First-principles data

* tetragonal CuAg3S2 (I41/a, No. 88), under biaxial strain of +1.6% in the (001) plane, other dimensions fixed: r2SCAN meta-GGA (remark: doubtful) extinction coefficient at 589 nm 0.471
* orthorhombic InAgSnCu (Pmm2, No. 25): SOGGA11 extinction coefficient at 589 nm 4.905, refractive index at 193 nm 0.604, extinction coefficient at 193 nm 1.724
* Pb3CdSe4 (Amm2): M08-SO (remark: doubtful) extinction coefficient at 589 nm 0.000
* MnFe4Pd2Ni (P4/mmm), +2.4% uniaxial strain along [100]: r2SCAN meta-GGA (remark: doubtful: two programs disagree under PBEsol) extinction coefficient at 589 nm 3.752, extinction coefficient at 193 nm 1.741
* NiC2O4 (P21/c): r2SCANh extinction coefficient at 589 nm 0.000
* RuCo8 (I4/mmm): DFT (PBEsol) (remark: doubtful) extinction coefficient at 589 nm 4.667, extinction coefficient at 193 nm 1.963
* tetragonal Al2Co3W (P4/mmm, No. 123): DFT (PBEsol) (remark: doubtful: two programs disagree under PBEsol) extinction coefficient at 589 nm 3.426
* monoclinic Ga5In3As7Sb (Pm, No. 6), at the lattice parameters of In3Ga5P7Sb: DFT (PBEsol) (remark: doubtful) extinction coefficient at 589 nm 0.912